Relaxed structures from a DFT study of CH2 adsorbed on Ru(0001) precovered with 1.3 cod per nm²

They can include metastable forms and reference structures, such as a clean host or a free molecule. Learned potentials proposed many of the starting structures, and made any amorphous part.

A slab (C17H26Ru100), relaxed in rev-vdW-DF2 with the first 50 atoms held:
143
Lattice="13.5531 0 0 -6.7765 11.7373 0 0 0 25" pbc="T T F"
Ru 0 1.565 6
Ru 2.711 1.565 6
Ru 5.421 1.565 6
Ru 8.132 1.565 6
Ru 10.842 1.565 6
Ru -1.355 3.912 6
Ru 1.355 3.912 6
Ru 4.066 3.912 6
Ru 6.777 3.912 6
Ru 9.487 3.912 6
Ru -2.711 6.26 6
Ru 0 6.26 6
Ru 2.711 6.26 6
Ru 5.421 6.26 6
Ru 8.132 6.26 6
Ru -4.066 8.607 6
Ru -1.355 8.607 6
Ru 1.355 8.607 6
Ru 4.066 8.607 6
Ru 6.776 8.607 6
Ru -5.421 10.955 6
Ru -2.711 10.955 6
Ru 0 10.955 6
Ru 2.711 10.955 6
Ru 5.421 10.955 6
Ru 1.355 0.782 8.138
Ru 4.066 0.782 8.138
Ru 6.777 0.782 8.138
Ru 9.487 0.782 8.138
Ru 12.198 0.782 8.138
Ru 0 3.13 8.138
Ru 2.711 3.13 8.138
Ru 5.421 3.13 8.138
Ru 8.132 3.13 8.138
Ru 10.843 3.13 8.138
Ru -1.355 5.477 8.138
Ru 1.355 5.477 8.138
Ru 4.066 5.477 8.138
Ru 6.777 5.477 8.138
Ru 9.487 5.477 8.138
Ru -2.711 7.825 8.138
Ru 0 7.825 8.138
Ru 2.711 7.825 8.138
Ru 5.421 7.825 8.138
Ru 8.132 7.825 8.138
Ru -4.066 10.172 8.138
Ru -1.355 10.172 8.138
Ru 1.355 10.172 8.138
Ru 4.066 10.172 8.138
Ru 6.777 10.172 8.138
Ru 8.137 1.574 10.23
Ru 0.02 1.558 10.264
Ru 2.694 1.553 10.29
Ru 5.416 1.56 10.279
Ru 10.836 1.564 10.275
Ru -1.357 3.925 10.261
Ru 1.356 3.898 10.279
Ru 4.07 3.92 10.274
Ru 6.784 3.9 10.277
Ru 9.476 3.899 10.274
Ru -2.699 6.265 10.27
Ru 0.011 6.283 10.263
Ru 2.71 6.254 10.264
Ru 5.411 6.263 10.273
Ru 8.131 6.263 10.262
Ru -4.072 8.601 10.262
Ru -1.337 8.596 10.264
Ru 1.341 8.59 10.266
Ru 4.08 8.61 10.256
Ru 6.778 8.598 10.281
Ru 0.008 10.946 10.283
Ru -5.422 10.97 10.266
Ru -2.712 10.96 10.268
Ru 2.707 10.959 10.271
Ru 5.428 10.962 10.277
Ru 4.13 0.769 12.328
Ru 12.131 0.775 12.325
Ru 5.4 3.151 12.328
Ru 10.859 3.166 12.318
Ru -1.397 5.425 12.314
Ru 9.468 5.448 12.323
Ru 4.103 5.46 12.323
Ru 6.782 5.477 12.338
Ru -2.734 7.788 12.346
Ru 5.418 7.83 12.329
Ru 8.14 7.777 12.323
Ru -4.056 10.185 12.34
Ru -1.318 10.178 12.347
Ru 1.384 10.175 12.316
Ru 4.066 10.196 12.32
Ru 9.551 0.739 12.409
Ru 6.762 0.786 12.361
Ru -0.04 3.12 12.352
Ru 2.746 3.132 12.367
Ru 8.132 3.197 12.415
Ru 1.361 5.471 12.353
Ru 2.757 7.834 12.357
Ru 6.737 10.178 12.379
Ru 1.377 0.781 12.825
Ru 0.009 7.814 12.823
C 8.205 1.593 13.727
H 7.185 1.028 14.102
H 0.122 3.254 14.194
H 1.606 5.67 14.232
H 2.787 7.609 14.197
H -2.767 8.011 14.19
H -4.244 9.999 14.163
H -1.575 9.982 14.219
H 7.041 9.996 14.227
C 0.53 2.159 14.329
H 2.418 3.202 14.271
C -1.613 7.829 14.329
C 1.634 7.818 14.323
C -4.654 11.098 14.323
C 1.977 2.151 14.434
C 0.893 6.572 14.402
C -0.878 9.075 14.398
C -6.103 11.082 14.381
H 8.603 1.836 14.729
H 12.124 1.572 14.91
H 2.098 9.8 14.942
H -2.074 5.854 14.963
H -2.721 11.676 14.993
C -0.403 1.472 15.313
C -1.481 6.705 15.345
C 1.503 8.952 15.328
C 3.018 0.013 15.365
C 6.684 11.722 15.535
C 2.696 1.493 15.607
C -0.032 6.256 15.574
C 0.055 9.407 15.56
H 0.041 10.496 15.725
H 5.738 11.175 15.673
H 3.633 2.039 15.798
H -0.016 5.17 15.761
H -0.399 2.019 16.277
H -1.954 7.008 16.301
H 1.979 8.655 16.285
H -3.795 11.176 16.312
H 2.071 1.616 16.509
H 0.386 6.729 16.48
H -0.357 8.948 16.476
H -6.284 11.58 16.46

A slab (C17H26Ru100), relaxed in rev-vdW-DF2 with the first 50 atoms held:
143
Lattice="13.5531 0 0 -6.7765 11.7373 0 0 0 25" pbc="T T F"
Ru 0 1.565 6
Ru 2.711 1.565 6
Ru 5.421 1.565 6
Ru 8.132 1.565 6
Ru 10.842 1.565 6
Ru -1.355 3.912 6
Ru 1.355 3.912 6
Ru 4.066 3.912 6
Ru 6.777 3.912 6
Ru 9.487 3.912 6
Ru -2.711 6.26 6
Ru 0 6.26 6
Ru 2.711 6.26 6
Ru 5.421 6.26 6
Ru 8.132 6.26 6
Ru -4.066 8.607 6
Ru -1.355 8.607 6
Ru 1.355 8.607 6
Ru 4.066 8.607 6
Ru 6.776 8.607 6
Ru -5.421 10.955 6
Ru -2.711 10.955 6
Ru 0 10.955 6
Ru 2.711 10.955 6
Ru 5.421 10.955 6
Ru 1.355 0.782 8.138
Ru 4.066 0.782 8.138
Ru 6.777 0.782 8.138
Ru 9.487 0.782 8.138
Ru 12.198 0.782 8.138
Ru 0 3.13 8.138
Ru 2.711 3.13 8.138
Ru 5.421 3.13 8.138
Ru 8.132 3.13 8.138
Ru 10.843 3.13 8.138
Ru -1.355 5.477 8.138
Ru 1.355 5.477 8.138
Ru 4.066 5.477 8.138
Ru 6.777 5.477 8.138
Ru 9.487 5.477 8.138
Ru -2.711 7.825 8.138
Ru 0 7.825 8.138
Ru 2.711 7.825 8.138
Ru 5.421 7.825 8.138
Ru 8.132 7.825 8.138
Ru -4.066 10.172 8.138
Ru -1.355 10.172 8.138
Ru 1.355 10.172 8.138
Ru 4.066 10.172 8.138
Ru 6.777 10.172 8.138
Ru 1.359 8.597 10.239
Ru -5.412 10.961 10.243
Ru 0.017 1.56 10.264
Ru 2.704 1.563 10.276
Ru 5.413 1.562 10.273
Ru 8.132 1.572 10.272
Ru 10.844 1.561 10.266
Ru -1.356 3.92 10.276
Ru 1.356 3.91 10.265
Ru 4.071 3.92 10.265
Ru 6.783 3.924 10.295
Ru 9.483 3.933 10.267
Ru -2.732 6.253 10.27
Ru 0.005 6.274 10.281
Ru 2.71 6.273 10.27
Ru 5.422 6.267 10.27
Ru 8.152 6.257 10.269
Ru -4.065 8.603 10.277
Ru -1.335 8.615 10.286
Ru 4.051 8.607 10.274
Ru 6.764 8.623 10.273
Ru -2.716 10.968 10.255
Ru -0.004 10.967 10.284
Ru 2.711 10.961 10.281
Ru 5.439 10.967 10.28
Ru 9.502 0.747 12.331
Ru 6.832 0.793 12.323
Ru 12.161 0.805 12.319
Ru -0.002 3.149 12.309
Ru 5.429 3.131 12.34
Ru 2.7 3.178 12.325
Ru -1.269 5.488 12.332
Ru 1.338 5.452 12.324
Ru 4.09 5.526 12.328
Ru 6.715 5.486 12.33
Ru 5.382 7.843 12.333
Ru 8.101 7.827 12.348
Ru -4.044 10.175 12.313
Ru -1.375 10.182 12.309
Ru 4.109 10.212 12.331
Ru 6.767 10.162 12.331
Ru 8.102 3.149 12.381
Ru 10.891 3.132 12.355
Ru -2.664 7.823 12.364
Ru -0.037 7.804 12.416
Ru 2.776 7.794 12.419
Ru 1.361 10.205 12.368
Ru 1.344 0.796 12.484
Ru 4.107 0.802 12.458
Ru 9.499 5.481 12.826
C 1.369 8.547 13.738
H 1.385 9.71 14.108
H 10.695 2.935 14.177
H 8.421 2.957 14.226
H 2.657 3.604 14.214
H 8.265 7.937 14.198
C 4.206 1.992 14.309
H 5.129 2.651 14.345
C 10.285 4.039 14.319
C 8.679 6.848 14.335
H -2.977 7.883 14.263
H -3.899 9.896 14.259
C 8.837 4.04 14.385
C -3.426 6.836 14.43
C -5.456 11.465 14.412
H 7.194 10.806 14.451
C 4.549 0.613 14.573
C 0.994 1.109 14.627
H 5.635 0.46 14.683
H 1.374 8.085 14.741
H -0.085 1.277 14.751
C 3.041 2.764 14.899
H 6.725 6.242 14.917
H -1.331 4.607 14.975
C -4.266 10.711 14.97
C 7.751 6.157 15.322
C -2.366 4.696 15.351
C 1.798 2.082 15.474
C -3.003 11.41 15.482
C 8.085 4.677 15.55
C -2.689 6.177 15.592
H 1.115 2.91 15.734
H 3.465 3.417 15.692
H 7.149 4.119 15.715
H -1.75 6.725 15.768
H -4.65 10.073 15.795
H -2.309 10.594 15.751
H 11.149 4.124 16.3
H 7.745 6.711 16.283
H 3.546 0.188 16.432
H 2.053 1.601 16.435
H 8.691 4.549 16.465
H -3.301 6.3 16.503

A slab (C17H26Ru100), relaxed in rev-vdW-DF2 with the first 50 atoms held:
143
Lattice="13.5531 0 0 -6.7765 11.7373 0 0 0 25" pbc="T T F"
Ru 0 1.565 6
Ru 2.711 1.565 6
Ru 5.421 1.565 6
Ru 8.132 1.565 6
Ru 10.842 1.565 6
Ru -1.355 3.912 6
Ru 1.355 3.912 6
Ru 4.066 3.912 6
Ru 6.777 3.912 6
Ru 9.487 3.912 6
Ru -2.711 6.26 6
Ru 0 6.26 6
Ru 2.711 6.26 6
Ru 5.421 6.26 6
Ru 8.132 6.26 6
Ru -4.066 8.607 6
Ru -1.355 8.607 6
Ru 1.355 8.607 6
Ru 4.066 8.607 6
Ru 6.776 8.607 6
Ru -5.421 10.955 6
Ru -2.711 10.955 6
Ru 0 10.955 6
Ru 2.711 10.955 6
Ru 5.421 10.955 6
Ru 1.355 0.782 8.138
Ru 4.066 0.782 8.138
Ru 6.777 0.782 8.138
Ru 9.487 0.782 8.138
Ru 12.198 0.782 8.138
Ru 0 3.13 8.138
Ru 2.711 3.13 8.138
Ru 5.421 3.13 8.138
Ru 8.132 3.13 8.138
Ru 10.843 3.13 8.138
Ru -1.355 5.477 8.138
Ru 1.355 5.477 8.138
Ru 4.066 5.477 8.138
Ru 6.777 5.477 8.138
Ru 9.487 5.477 8.138
Ru -2.711 7.825 8.138
Ru 0 7.825 8.138
Ru 2.711 7.825 8.138
Ru 5.421 7.825 8.138
Ru 8.132 7.825 8.138
Ru -4.066 10.172 8.138
Ru -1.355 10.172 8.138
Ru 1.355 10.172 8.138
Ru 4.066 10.172 8.138
Ru 6.777 10.172 8.138
Ru 1.344 3.923 10.232
Ru 0.021 1.57 10.264
Ru 2.716 1.557 10.28
Ru 5.429 1.57 10.274
Ru 8.136 1.579 10.266
Ru 10.838 1.576 10.259
Ru -1.353 3.914 10.269
Ru 4.069 3.909 10.28
Ru 6.793 3.898 10.265
Ru 9.469 3.905 10.285
Ru 2.697 6.248 10.27
Ru 8.134 6.241 10.268
Ru -2.711 6.269 10.273
Ru 0.004 6.252 10.282
Ru 5.416 6.272 10.259
Ru -4.063 8.608 10.262
Ru -1.365 8.612 10.276
Ru 1.354 8.611 10.264
Ru 4.081 8.617 10.277
Ru 6.786 8.629 10.257
Ru -5.438 10.937 10.27
Ru 0.003 10.946 10.282
Ru 2.712 10.945 10.273
Ru 5.44 10.939 10.262
Ru -2.702 10.958 10.271
Ru 1.389 0.788 12.319
Ru 4.072 0.787 12.324
Ru 9.502 0.797 12.339
Ru 12.249 0.813 12.328
Ru 5.375 3.114 12.325
Ru 10.931 3.124 12.323
Ru -1.379 5.502 12.329
Ru 4.085 5.516 12.315
Ru 6.736 5.46 12.337
Ru -2.671 7.81 12.325
Ru 0.006 7.827 12.341
Ru 2.701 7.803 12.329
Ru 5.38 7.781 12.313
Ru 8.144 7.812 12.335
Ru 1.363 10.124 12.328
Ru -1.36 10.178 12.333
Ru 6.739 0.787 12.38
Ru -0.042 3.124 12.396
Ru 2.736 3.113 12.364
Ru 9.521 5.478 12.364
Ru 1.362 5.551 12.414
Ru 4.049 10.139 12.366
Ru -4.035 10.193 12.376
Ru 8.142 3.127 12.827
Ru 6.781 10.161 12.827
C 1.295 3.958 13.732
H 2.317 3.402 14.104
H 7.045 0.601 14.227
H 9.312 0.606 14.163
H 12.02 0.738 14.164
H 6.894 5.581 14.184
H 8.336 7.887 14.184
H 4.109 10.477 14.244
C 8.901 1.705 14.324
C 7.302 4.495 14.331
H 9.187 5.544 14.27
C 7.588 8.783 14.331
H -4.097 9.854 14.254
C 5.973 11.572 14.322
C 7.452 1.687 14.383
C 8.75 4.493 14.434
C -5.232 10.034 14.407
C 5.245 10.322 14.407
H 0.893 4.197 14.733
H 0.668 1.232 14.947
H 5.343 3.901 14.905
H 10.832 2.284 15
H 6.092 7.408 14.966
C 0.236 0.292 15.334
C 6.368 3.808 15.313
C 6.549 8.338 15.348
C 9.794 2.358 15.367
C 6.687 2.324 15.539
C 9.471 3.838 15.607
C 5.434 9.366 15.58
C -5.417 11.009 15.565
H 5.746 1.771 15.684
H -4.47 11.546 15.727
H 10.407 4.386 15.797
H 4.486 8.834 15.758
H -0.262 0.552 16.29
H 9.752 1.784 16.315
H 6.363 4.359 16.275
H 7.047 8.074 16.303
H 7.279 2.188 16.462
H 8.846 3.962 16.509
H 5.635 9.964 16.486
H -5.606 10.423 16.482

A slab (C17H26Ru100), relaxed in rev-vdW-DF2 with the first 50 atoms held:
143
Lattice="13.5531 0 0 -6.7765 11.7373 0 0 0 25" pbc="T T F"
Ru 0 1.565 6
Ru 2.711 1.565 6
Ru 5.421 1.565 6
Ru 8.132 1.565 6
Ru 10.842 1.565 6
Ru -1.355 3.912 6
Ru 1.355 3.912 6
Ru 4.066 3.912 6
Ru 6.777 3.912 6
Ru 9.487 3.912 6
Ru -2.711 6.26 6
Ru 0 6.26 6
Ru 2.711 6.26 6
Ru 5.421 6.26 6
Ru 8.132 6.26 6
Ru -4.066 8.607 6
Ru -1.355 8.607 6
Ru 1.355 8.607 6
Ru 4.066 8.607 6
Ru 6.776 8.607 6
Ru -5.421 10.955 6
Ru -2.711 10.955 6
Ru 0 10.955 6
Ru 2.711 10.955 6
Ru 5.421 10.955 6
Ru 1.355 0.782 8.138
Ru 4.066 0.782 8.138
Ru 6.777 0.782 8.138
Ru 9.487 0.782 8.138
Ru 12.198 0.782 8.138
Ru 0 3.13 8.138
Ru 2.711 3.13 8.138
Ru 5.421 3.13 8.138
Ru 8.132 3.13 8.138
Ru 10.843 3.13 8.138
Ru -1.355 5.477 8.138
Ru 1.355 5.477 8.138
Ru 4.066 5.477 8.138
Ru 6.777 5.477 8.138
Ru 9.487 5.477 8.138
Ru -2.711 7.825 8.138
Ru 0 7.825 8.138
Ru 2.711 7.825 8.138
Ru 5.421 7.825 8.138
Ru 8.132 7.825 8.138
Ru -4.066 10.172 8.138
Ru -1.355 10.172 8.138
Ru 1.355 10.172 8.138
Ru 4.066 10.172 8.138
Ru 6.777 10.172 8.138
Ru 9.496 3.915 10.243
Ru -2.717 10.97 10.232
Ru 0.008 1.579 10.268
Ru 2.719 1.557 10.278
Ru 5.412 1.556 10.272
Ru 8.125 1.576 10.285
Ru 10.841 1.555 10.274
Ru -1.357 3.921 10.252
Ru 1.346 3.922 10.271
Ru 4.072 3.913 10.269
Ru 6.79 3.922 10.281
Ru -2.719 6.249 10.276
Ru -0.009 6.252 10.272
Ru 2.715 6.253 10.268
Ru 5.426 6.261 10.273
Ru 8.149 6.252 10.27
Ru -4.064 8.62 10.276
Ru -1.354 8.613 10.276
Ru 1.359 8.613 10.282
Ru 4.065 8.62 10.262
Ru 6.771 8.614 10.282
Ru 2.736 10.944 10.288
Ru 5.401 10.948 10.264
Ru -5.414 10.961 10.277
Ru 0.005 10.957 10.282
Ru 1.343 0.82 12.325
Ru 6.799 0.81 12.331
Ru 12.237 0.785 12.347
Ru 0.028 3.114 12.311
Ru 2.719 3.132 12.335
Ru 5.416 3.126 12.337
Ru 8.119 3.129 12.339
Ru 10.862 3.131 12.31
Ru 4.075 5.426 12.331
Ru 1.407 5.473 12.321
Ru 6.742 5.502 12.323
Ru -2.728 7.821 12.318
Ru 0.011 7.815 12.326
Ru 8.124 7.846 12.315
Ru 1.301 10.176 12.331
Ru 6.851 10.167 12.328
Ru 9.447 0.758 12.363
Ru 4.072 0.857 12.417
Ru 2.674 7.827 12.36
Ru 5.468 7.835 12.379
Ru -4.13 10.158 12.411
Ru -1.328 10.187 12.356
Ru -1.318 5.495 12.47
Ru 9.467 5.49 12.479
Ru 4.062 10.175 12.829
C -2.782 11.005 13.733
H -1.761 10.435 14.097
H 12.084 0.876 14.202
H 10.995 2.796 14.221
H 2.879 7.615 14.175
H 5.152 7.637 14.22
H -2.859 8.212 14.208
H 9.767 0.828 14.269
C -1.26 6.644 14.344
C 3.288 8.722 14.318
C 4.888 11.529 14.34
H 8.511 3.697 14.409
C 9.418 4.36 14.367
H -0.35 7.309 14.378
C 4.736 8.721 14.379
C 3.438 11.52 14.437
C -0.914 5.268 14.597
C 9.081 5.738 14.614
H 0.169 5.115 14.717
H 8 5.893 14.739
H -3.165 11.259 14.738
C 10.607 3.605 14.931
C -2.445 7.405 14.908
H 6.842 10.933 14.925
H 1.352 9.293 14.974
C 5.816 10.838 15.327
C 2.386 9.376 15.353
C -1.698 4.305 15.475
C -3.679 6.702 15.481
C 5.495 9.353 15.543
C 2.709 10.856 15.601
H 10.213 2.952 15.738
H -1.002 3.489 15.738
H -2.042 8.078 15.693
H 6.436 8.8 15.69
H 9.183 7.519 15.751
H 1.772 11.402 15.789
H 2.42 8.8 16.299
H 5.813 11.385 16.291
H -1.944 4.798 16.433
H -3.416 6.212 16.435
H 4.9 9.211 16.462
H 3.329 10.973 16.508

A slab (C16H24Ru100), relaxed in rev-vdW-DF2 with the first 50 atoms held:
140
Lattice="13.5531 0 0 -6.7765 11.7373 0 0 0 25" pbc="T T F"
Ru 0 1.565 6
Ru 2.711 1.565 6
Ru 5.421 1.565 6
Ru 8.132 1.565 6
Ru 10.842 1.565 6
Ru -1.355 3.912 6
Ru 1.355 3.912 6
Ru 4.066 3.912 6
Ru 6.777 3.912 6
Ru 9.487 3.912 6
Ru -2.711 6.26 6
Ru 0 6.26 6
Ru 2.711 6.26 6
Ru 5.421 6.26 6
Ru 8.132 6.26 6
Ru -4.066 8.607 6
Ru -1.355 8.607 6
Ru 1.355 8.607 6
Ru 4.066 8.607 6
Ru 6.776 8.607 6
Ru -5.421 10.955 6
Ru -2.711 10.955 6
Ru 0 10.955 6
Ru 2.711 10.955 6
Ru 5.421 10.955 6
Ru 1.355 0.782 8.138
Ru 4.066 0.782 8.138
Ru 6.777 0.782 8.138
Ru 9.487 0.782 8.138
Ru 12.198 0.782 8.138
Ru 0 3.13 8.138
Ru 2.711 3.13 8.138
Ru 5.421 3.13 8.138
Ru 8.132 3.13 8.138
Ru 10.843 3.13 8.138
Ru -1.355 5.477 8.138
Ru 1.355 5.477 8.138
Ru 4.066 5.477 8.138
Ru 6.777 5.477 8.138
Ru 9.487 5.477 8.138
Ru -2.711 7.825 8.138
Ru 0 7.825 8.138
Ru 2.711 7.825 8.138
Ru 5.421 7.825 8.138
Ru 8.132 7.825 8.138
Ru -4.066 10.172 8.138
Ru -1.355 10.172 8.138
Ru 1.355 10.172 8.138
Ru 4.066 10.172 8.138
Ru 6.777 10.172 8.138
Ru -5.411 10.959 10.243
Ru 0.017 1.559 10.264
Ru 2.704 1.562 10.279
Ru 5.412 1.558 10.268
Ru 8.133 1.568 10.279
Ru 10.846 1.56 10.262
Ru -1.356 3.92 10.277
Ru 1.355 3.918 10.267
Ru 4.068 3.921 10.264
Ru 6.782 3.921 10.295
Ru 9.482 3.93 10.265
Ru -2.731 6.252 10.273
Ru 0.001 6.269 10.275
Ru 2.712 6.266 10.265
Ru 5.421 6.267 10.273
Ru 8.152 6.255 10.268
Ru -4.062 8.602 10.277
Ru -1.344 8.615 10.281
Ru 1.361 8.607 10.272
Ru 4.06 8.609 10.273
Ru 6.762 8.622 10.276
Ru -2.712 10.966 10.257
Ru -0.007 10.961 10.274
Ru 2.715 10.956 10.272
Ru 5.434 10.964 10.281
Ru 9.497 0.733 12.333
Ru 6.832 0.777 12.326
Ru 12.162 0.805 12.318
Ru -0.002 3.142 12.308
Ru 5.43 3.132 12.337
Ru 2.695 3.174 12.329
Ru -1.279 5.476 12.328
Ru 1.333 5.497 12.33
Ru 4.092 5.516 12.326
Ru 6.711 5.484 12.329
Ru 0.027 7.839 12.339
Ru 2.716 7.818 12.341
Ru 5.391 7.842 12.332
Ru 8.102 7.823 12.349
Ru -4.043 10.178 12.313
Ru -1.334 10.156 12.318
Ru 1.357 10.184 12.335
Ru 4.069 10.183 12.338
Ru 6.767 10.168 12.333
Ru 8.098 3.144 12.379
Ru 10.895 3.132 12.358
Ru -2.672 7.821 12.362
Ru 1.341 0.797 12.485
Ru 4.106 0.799 12.459
Ru 9.497 5.479 12.829
H 10.695 2.93 14.178
H 8.419 2.962 14.227
H 2.631 3.607 14.199
H 8.27 7.936 14.199
C 4.19 1.994 14.314
H 5.113 2.651 14.348
C 10.287 4.037 14.319
C 8.686 6.848 14.338
H -2.969 7.886 14.258
H -3.915 9.896 14.255
C 8.839 4.042 14.386
C -3.418 6.837 14.424
H 7.171 10.809 14.446
C -5.476 11.465 14.405
C 4.527 0.617 14.582
C 0.976 1.111 14.624
H 5.612 0.46 14.694
H -0.103 1.28 14.747
C 3.021 2.769 14.888
H 6.735 6.258 14.944
H -1.326 4.603 14.973
C -4.287 10.709 14.964
C -2.361 4.695 15.348
C 7.765 6.163 15.335
C 1.781 2.086 15.468
C -3.028 11.41 15.484
C 8.089 4.678 15.553
C -2.679 6.178 15.587
H 1.097 2.913 15.729
H 3.44 3.433 15.673
H 7.15 4.126 15.713
H -1.739 6.724 15.761
H -4.674 10.07 15.786
H -2.333 10.595 15.754
H 11.152 4.126 16.299
H 7.779 6.713 16.297
H 3.514 0.184 16.435
H 2.042 1.608 16.429
H 8.692 4.54 16.468
H -3.29 6.304 16.498
